{"compound": "WPd2Ag", "space_group": "P4/mmm", "system": "(110) surface, 5.9 Å film", "method": "HSE12s", "density of states within about 0.2 eV of the Fermi level [states/eV per atom]": 0.386}
{"compound": "Pt3Cu2Al3", "space_group": "P4mm", "system": "neutral Cu vacancy (next to 4 Al and 8 Pt), 32-atom cell, from the pure elements", "method": "TM", "remark": "doubtful: it includes the strain energy of another functional's geometry", "defect formation energy [eV]": 1.08}
{"compound": "AgSbF4", "space_group": "P4/mmm", "method": "HSE", "calculated band gap [eV]": 3.09}
{"compound": "HfZrTi2Fe4Ir4Ga4", "space_group": "I-42m", "method": "HSE", "energy of formation [eV per atom]": -0.59}
{"compound": "SrScPt2In", "space_group": "I-4m2", "system": "W-on-Sc substitution (W_{Sc}), 1 in 5", "method": "r2SCAN+D3(BJ)-ATM", "substitution energy [eV]": 3.38}
{"compound": "Ta2WAl", "space_group": "P4/mmm", "method": "PET-MAD-S 1.6 (machine-learned potential)", "bulk modulus [GPa]": 177}
{"compound": "Sr4YSe5", "space_group": "I4/m", "system": "Te-on-Se substitution (Te_{Se}) (next to 4 Sr and 2 Y), 1 in 15", "method": "HSE", "substitution energy [eV]": 0.81}
{"compound": "Cu2HgBr3I", "space_group": "P1", "method": "WC", "calculated widest gap near the Fermi level [eV]": 0.537, "calculated gap between filled and empty levels [eV]": 0.537}
{"compound": "LiBrF4", "space_group": "I-4", "system": "neutral Br self-interstitial (Br_{i}), 48-atom cell", "method": "HSE", "calculated gap between filled and empty levels [eV]": 0.000}
{"compound": "NiBiTe", "space_group": "P3m1", "system": "In-on-Bi substitution (In_{Bi}), 1 in 9", "method": "r²SCAN", "density of states within about 0.4 eV of the Fermi level [states/eV per atom]": 0.431}
{"compound": "Ge2AlTaO6", "system": "atomically thin sheet", "method": "LDA", "ionization potential [eV]": 6.00}
{"compound": "(11-20)-oriented Mg2Zn3Se4Te surface", "space_group": "R3m", "system": "4.1 Å film", "method": "r²SCAN", "calculated smallest direct gap [eV]": 2.988}
{"compound": "HfZrCu6", "space_group": "Pmm2", "system": "neutral Cu-site vacancy (V_{Cu}) (site 4 of 4), 32-atom cell, from the pure elements", "method": "GGA-PBEsol", "defect formation energy [eV]": 0.98}
{"compound": "La2Au3Cu", "space_group": "Pmm2", "system": "Ni-on-Au substitution (Ni_{Au}) (next to 3 Au), 1 in 12", "method": "r2SCAN+rVV10", "substitution energy [eV]": 1.09}
{"compound": "copper germanium sulfide", "space_group": "Cmc21", "method": "SevenNet-0 (machine-learned potential)", "remark": "without LO-TO splitting", "top optical phonon [cm⁻¹]": 358}
{"compound": "Mg2Zr3Pd3", "space_group": "P63/mcm", "method": "r²SCAN", "density of states within about 0.4 eV of the Fermi level [states/eV per atom]": 0.746}
{"compound": "(010)-oriented RuCo2Ni2Al5 surface", "space_group": "Amm2", "system": "8.0 Å film", "method": "HSE", "net moment [μB per atom]": 0.28}
{"compound": "Ti3Rh4Au", "space_group": "R-3m", "system": "neutral Au-site vacancy (V_{Au}), 32-atom cell", "method": "r²SCAN", "density of states within about 0.4 eV of the Fermi level [states/eV per atom]": 0.687}
{"compound": "(001)-oriented TaPt surface", "space_group": "Pmma", "system": "5.0 Å film", "method": "HSE", "work function [eV]": 4.16}
{"compound": "Ta2NbCN2", "space_group": "Cm", "system": "neutral Ta-site vacancy (V_{Ta}) (site 3 of 4), 36-atom cell", "method": "v2-sregTM", "density of states within about 0.4 eV of the Fermi level [states/eV per atom]": 0.402}
{"compound": "Ti3AuAl2", "space_group": "P4/mmm", "system": "neutral Ti-on-Au antisite, 24-atom cell", "method": "r²SCAN", "mean outward shift of the defect site's first shell of neighbours [Å]": -0.011, "largest shift of a host atom [Å]": 0.023}
{"compound": "W2Ir3Zn", "space_group": "P4/mmm", "system": "Ga-on-Zn substitution (Ga_{Zn}), 1 in 4", "method": "rev-vdW-DF2", "density of states within about 0.4 eV of the Fermi level [states/eV per atom]": 0.439}
{"compound": "(101)-oriented Zr2Ge surface", "space_group": "I4/mcm", "system": "10.4 Å film", "method": "LDA", "remark": "doubtful: it includes the strain energy of another functional's geometry", "surface energy [J/m²]": 2.21}
{"compound": "Na9Ta2VTe12", "space_group": "P3m1", "method": "r2SCAN+D3(BJ)-ATM", "energy of formation [eV per atom]": -0.75}
{"compound": "PdNi5PtGe4", "space_group": "P3m1", "system": "neutral Ni-site vacancy (V_{Ni}) (next to 6 Ge, 4 Ni and 1 Pt), 33-atom cell", "method": "r²SCAN", "mean outward shift of the defect site's first shell of neighbours [Å]": -0.015, "largest shift of a host atom [Å]": 0.068}
{"compound": "(100)-oriented SnGe2 surface", "space_group": "I-4m2", "system": "4.2 Å film, hydrogen-capped", "method": "r²SCAN", "distance between the film's outermost nuclei other than H [Å]": 2.250, "shortest distance between two atoms other than H [Å]": 2.423}
{"compound": "TaNb3As4Se4", "space_group": "C2", "method": "PET-OMat-S (machine-learned potential)", "remark": "doubtful: the cell and its end members may not have kept one structure", "energy of mixing from TaAsSe and NbAsSe in the Immm structure [meV/atom]": -0.897}
{"compound": "(010)-oriented Zr2ZnSi surface", "space_group": "Amm2", "system": "5.7 Å film", "method": "GGA-PBEsol", "calculated band gap [eV]": 0.00}
{"compound": "(100)-oriented PrTeCl surface", "space_group": "P4/nmm", "system": "6.6 Å film", "method": "GGA-PBEsol", "net moment [μB per atom]": 0.67}
{"compound": "CaOF", "space_group": "C2/m", "system": "P-on-O substitution (P_{O}), 1 in 8", "method": "HSE", "lattice constant a [Å]": 6.770, "lattice constant b [Å]": 3.927, "lattice constant c [Å]": 6.424, "mean distance from the doped site to its nearest neighbour [Å]": 1.612, "change in volume per atom [%]": 7.064}
{"compound": "La3Pd6Zn2Al", "system": "film, in (10-10) orientation,, about 10 Å thick (on the ordered crystal's own axes), with Sc for the outermost La", "method": "r²SCAN", "remark": "doubtful: the cells may differ in a second way, such as a distortion that only some of them made, so their differences needn't come from the stated change", "work function [eV]": 4.11}
{"compound": "RhCu2Al4", "space_group": "Cmmm", "system": "neutral Al vacancy (12-fold site), 42-atom cell, from the pure elements", "method": "GGA-PBEsol", "remark": "doubtful", "defect formation energy [eV]": 1.98}